crystal	space group	functional	result
L21 SnCuNi2	-	r²SCAN	mean Ni Bader volume 12.2 Å³; mean Cu Bader volume 11.7 Å³; mean Sn Bader volume 15.8 Å³
tetragonal Al4ZnCu	I41/amd, no. 141	r²SCAN	mean Cu Bader volume 29.0 Å³; mean Zn Bader volume 28.5 Å³; mean Al Bader volume 10.2 Å³
orthorhombic Bi2CaS4	Pnma, no. 62	r2SCAN+rVV10	mean Ca Bader volume 13.9 Å³; mean Bi Bader volume 22.1 Å³; mean S Bader volume 29.4 Å³
triclinic HgAg4Cl7	P-1, no. 2	r2SCAN+rVV10	mean Ag Bader volume 18.3 Å³; mean Hg Bader volume 21.8 Å³; mean Cl Bader volume 25.6 Å³
Ca3Al2Ge3	Cmcm	r²SCAN	mean Ca Bader volume 15.2 Å³; mean Al Bader volume 11.9 Å³; mean Ge Bader volume 37.6 Å³
monoclinic OsBa2LiN4	P21/m, no. 11	r²SCAN	mean Li Bader volume 3.5 Å³; mean Ba Bader volume 25.1 Å³; mean Os Bader volume 13.6 Å³; mean N Bader volume 17.6 Å³
monoclinic NbTeBr3	P2/c, no. 13	r2SCAN+rVV10	mean Nb Bader volume 13.6 Å³; mean Te Bader volume 35.7 Å³; mean Br Bader volume 32.9 Å³
trigonal Cu2Ni2Ca3As4	P-3m1, no. 164	r²SCAN	mean Ca Bader volume 13.6 Å³; mean Ni Bader volume 15.0 Å³; mean Cu Bader volume 16.8 Å³; mean As Bader volume 26.2 Å³
monoclinic Na2Mg2(C2O4)3·2H2O	P21/c, no. 14	r2SCAN+rVV10	mean Na Bader volume 8.5 Å³; mean Mg Bader volume 4.6 Å³; mean H Bader volume 1.7 Å³; mean C Bader volume 5.1 Å³; mean O Bader volume 16.7 Å³
rhombohedral PtMn3Nb2	R-3m, no. 166	r²SCAN	mean Nb Bader volume 16.1 Å³; mean Mn Bader volume 12.8 Å³; mean Pt Bader volume 21.2 Å³
tetragonal Zn3CuLa4	P4/mmm, no. 123	r²SCAN	mean La Bader volume 25.3 Å³; mean Cu Bader volume 25.4 Å³; mean Zn Bader volume 26.8 Å³
cubic InZnAgLa	F-43m, no. 216	r²SCAN	mean La Bader volume 22.1 Å³; mean Ag Bader volume 23.2 Å³; mean Zn Bader volume 20.4 Å³; mean In Bader volume 24.9 Å³
monoclinic HgIBr3	C2/m, no. 12	r2SCAN+rVV10	mean Hg Bader volume 27.4 Å³; mean I Bader volume 40.3 Å³; mean Br Bader volume 37.3 Å³
orthorhombic AtI	Cmcm, no. 63	r2SCAN+rVV10	mean At Bader volume 44.7 Å³; mean I Bader volume 43.0 Å³
cubic GaCuNb6	Pm-3, no. 200	r²SCAN	mean Nb Bader volume 17.0 Å³; mean Cu Bader volume 15.9 Å³; mean Ga Bader volume 17.6 Å³
SrRhSn4	Cmcm	r²SCAN	mean Sr Bader volume 19.7 Å³; mean Rh Bader volume 22.0 Å³; mean Sn Bader volume 27.1 Å³
tetragonal Np2Al2O5	P4/mmm, no. 123	r2SCAN+U	mean Al Bader volume 6.2 Å³; mean Np Bader volume 17.8 Å³; mean O Bader volume 11.2 Å³
hexagonal Sn3Hf5	P63/mcm, no. 193	r²SCAN	mean Hf Bader volume 18.1 Å³; mean Sn Bader volume 28.1 Å³
monoclinic NaHfO5As	C2/c, no. 15	r²SCAN	mean Na Bader volume 9.0 Å³; mean Hf Bader volume 10.0 Å³; mean As Bader volume 7.6 Å³; mean O Bader volume 16.1 Å³
Sr3Sc2MoO9	C2/m	r²SCAN	mean Sr Bader volume 16.3 Å³; mean Sc Bader volume 8.1 Å³; mean Mo Bader volume 8.3 Å³; mean O Bader volume 13.5 Å³
triclinic C12H10BiI3N2	P-1, no. 2	r2SCAN+rVV10	mean N Bader volume 14.7 Å³; mean H Bader volume 6.3 Å³; mean C Bader volume 10.9 Å³; mean Bi Bader volume 23.5 Å³; mean I Bader volume 50.9 Å³
Ni(O2)2(SO4)2	P-1	r2SCAN+rVV10	mean Ni Bader volume 7.2 Å³; mean S Bader volume 3.7 Å³; mean O Bader volume 14.9 Å³
rhombohedral Na2RbSbBr6	R3, no. 146	r2SCAN+rVV10	mean Rb Bader volume 29.1 Å³; mean Na Bader volume 9.6 Å³; mean Sb Bader volume 21.2 Å³; mean Br Bader volume 42.4 Å³
K2LiLuCl6	Fm-3m	r2SCAN+rVV10	mean K Bader volume 23.2 Å³; mean Li Bader volume 3.5 Å³; mean Lu Bader volume 12.8 Å³; mean Cl Bader volume 32.3 Å³
monoclinic C14H10O6S	P21/m, no. 11	r2SCAN+rVV10	mean C Bader volume 9.6 Å³; mean H Bader volume 4.8 Å³; mean O Bader volume 17.1 Å³; mean S Bader volume 6.8 Å³
Fr2SbCl5	I4mm	r2SCAN+rVV10	mean Fr Bader volume 41.5 Å³; mean Sb Bader volume 23.1 Å³; mean Cl Bader volume 33.1 Å³
monoclinic Ag3LaSi2	C2/m, no. 12	r²SCAN	mean La Bader volume 22.4 Å³; mean Ag Bader volume 19.0 Å³; mean Si Bader volume 19.5 Å³
rhombohedral GaTl2CsF6	R-3m, no. 166	r²SCAN	mean Cs Bader volume 36.7 Å³; mean Tl Bader volume 29.7 Å³; mean Ga Bader volume 6.5 Å³; mean F Bader volume 14.8 Å³
LiPb2MnO6	R3	r²SCAN	mean Li Bader volume 3.2 Å³; mean Pb Bader volume 15.9 Å³; mean Mn Bader volume 6.6 Å³; mean O Bader volume 12.9 Å³
tetragonal PtCs2I2Cl4	I4/mmm, no. 139	r2SCAN+rVV10	mean Cs Bader volume 37.2 Å³; mean Pt Bader volume 17.2 Å³; mean I Bader volume 40.2 Å³; mean Cl Bader volume 28.9 Å³
trigonal IrCoAcO6	P312, no. 149	r2SCAN+U	mean Co Bader volume 7.2 Å³; mean Ac Bader volume 22.4 Å³; mean Ir Bader volume 10.8 Å³; mean O Bader volume 13.3 Å³
orthorhombic Zn3PdY2	Pmm2, no. 25	r²SCAN	mean Y Bader volume 16.1 Å³; mean Pd Bader volume 25.0 Å³; mean Zn Bader volume 20.9 Å³